Compound, System, Functional, Remark, Si 2p core-level shift relative to the mean binding energy inside defect-free 4H-SiC [eV]
SiO2 on the polar planes of SiC (4H polytype), Si atom (bonded to 3 O at 1.58 to 1.59 Å and 1 F at 1.69 Å; bonded to the added F; 2.6 Å into the amorphous SiO2 from the interface at the Si face (0001) of 4H-SiC) at an O vacancy with added F (charge +1; 0.9 Å into the amorphous SiO2 from the interface at the Si face (0001) of 4H-SiC) in a stack, r2SCAN ΔSCF on HSE06 geometries, atoms' shifts narrowly missed their lab check; one small model of the interface; the frozen core made Si's shifts 12% too large in test molecules; includes this model's interface dipole, 4.19